Crystal, Space group, Case, Method, Remark, Defect formation energy [eV]
CdO, Fm-3m, "neutral O vacancy, 32-atom cell, O-rich", SCAN, doubtful: it includes the strain energy of another functional's geometry, 3.29
orthorhombic LiMgN, -, "neutral point defect V_Li, 24-atom simulation cell, with respect to the elemental phases", DFT (r2SCAN), doubtful: it includes the strain energy of another functional's geometry, 2.15
Mo6Ti, P-1, "neutral point defect V_Mo (next to 8 Mo), 28-atom cell, Ti-rich growth conditions", DFT-PBEsol, -, 3.42
N2SnZn, R3m, "neutral point defect V_Zn, 28-atom simulation cell, with respect to the elemental phases", DFT-PBEsol, -, 4.51
MgSn2SSe2, P-3m1, "neutral S vacancy, 24-atom cell, from the pure elements", DFT-PBE, -, 1.89
Sr2TiTaO6, P4/mmm, "neutral O vacancy (next to 2 Ti), 30-atom cell, from the pure elements", vdW-DF-C09, doubtful: it includes the strain energy of another functional's geometry, 7.10
CNZr2, P4/mmm, "neutral point defect V_N, 32-atom simulation cell, with respect to the elemental phases", DFT-PBEsol, -, 3.72
Nb2CN, R-3m, "neutral C vacancy, 28-atom cell, from the pure elements", DFT-PBEsol, -, 0.99
ordered LiMg0.75Cd0.25, R-3m, "neutral point defect V_Mg (8-fold site), 32-atom simulation cell, with respect to the elemental phases", DFT (r2SCAN), doubtful: it includes the strain energy of another functional's geometry, 0.68
double perovskite Ba2LiO6Os, -, "neutral point defect V_O, 30-atom simulation cell, with respect to the elemental phases", SevenNet-l3i5 (machine-learned potential), -, 2.44
ordered ZrGe0.5Si0.5O4, I-4, "neutral point defect V_Zr (site 1 of 2), 24-atom simulation cell, with respect to the elemental phases", SevenNet-0 (machine-learned potential), -, 15.99
Na3O4V, I-42m, "neutral point defect Vac_O, 32-atom supercell at +2.4% equibiaxial strain parallel to (001), pure elements as reservoirs", DFT-PBEsol, -, 5.05
Co3Ni3P2As4, Cm, "neutral Co-on-P antisite (next to 3 Co and 2 Ni), 24-atom cell, from the pure elements", DFT-PBE, doubtful: it includes the strain energy of another functional's geometry, 2.06
GeSi11, P3m1, "neutral point defect V_Si (site 9 of 11), 36-atom cell, Si-rich growth conditions", MACE-MPA-0 (machine-learned potential), -, 2.80
PtSe8Sn3, P2/m, "neutral point defect Pt_i, 24-atom simulation cell, with respect to the elemental phases", optB88-vdW, -, 0.90
ZnCdTe2, I-42d, "neutral Zn vacancy, 32-atom cell, from the pure elements", DFT-PBEsol, doubtful, 2.13
C3GeSi4, P-43m, "neutral point defect Si_Ge, 32-atom simulation cell, with respect to the elemental phases", DFT-PBE, doubtful: it includes the strain energy of another functional's geometry, -0.52
B4Mo, Immm, "neutral point defect V_Mo, 25-atom cell, B-rich growth conditions", PET-MAD-S 1.6 (machine-learned potential), -, 3.88
ordered CuAl0.5Ga0.5S2, P-3m1, "neutral point defect V_Ga, 32-atom simulation cell, with respect to the elemental phases", DFT-PBE, -, 3.84
AsSSe2Tl3, Cm, "neutral point defect S_Se, 28-atom simulation cell, with respect to the elemental phases", PET-OMat-S (machine-learned potential), -, 0.01
ScTaInC, P63mc, "neutral Sc-on-Ta antisite, under +0.8% of biaxial strain in the (0001) plane, 32-atom cell, from the pure elements", PET-MAD-S 1.6 (machine-learned potential), -, -0.34
ordered Hf0.5Zr0.5SiO4, I-4m2, "neutral point defect V_O (site 2 of 2), 36-atom simulation cell, with respect to the elemental phases", DFT-PBE, -, 5.65
ordered Ga0.8Al0.2P0.2Sb0.8, Cm, "neutral point defect V_Sb (site 3 of 4), 30-atom simulation cell, with respect to the elemental phases", DFT (LDA), doubtful: it includes the strain energy of another functional's geometry, 3.06
fluorite-type Cl2Sr, -, "neutral point defect H_i, 24-atom cell, Sr-rich growth conditions", LAK, doubtful: it includes the strain energy of another functional's geometry, 2.24
In2AlP3, P-3m1, "neutral In-on-P antisite (next to 6 In), 24-atom cell, from the pure elements", vdW-DF-cx, doubtful: it includes the strain energy of another functional's geometry, 0.73
CdMoO6Si, P312, "neutral point defect V_O, 27-atom simulation cell, with respect to the elemental phases", DFT-PBEsol, -, 3.79
RuCuAl4, P4/mmm, "neutral Cu vacancy, 24-atom cell, from the pure elements", AM05, doubtful: it includes the strain energy of another functional's geometry, 1.20
ClOV, -, "neutral point defect Vac_O in a sheet, 24-atom simulation cell, with respect to the elemental phases", DFT (LDA), doubtful: it includes the strain energy of another functional's geometry, 5.63
SnGe5Se6, Pm, "neutral Ge vacancy (site 3 of 3), 24-atom cell, from the pure elements", DFT-PBEsol, -, 0.54
Sb2Te3, -, "neutral point defect Sb_Te (3-fold site) in a sheet, Sb-rich, in-plane ε_xx = ε_yy = -2%, 45 atoms per cell", DFT-PBE, -, 0.62
CdGa2O4 spinel, -, "neutral point defect V_Ga, 28-atom simulation cell, with respect to the elemental phases", DFT-PBEsol, -, 9.10
SSeTi, P-3m1, "neutral point defect V_S, 24-atom simulation cell, with respect to the elemental phases", optB88-vdW, doubtful: it includes the strain energy of another functional's geometry, 3.28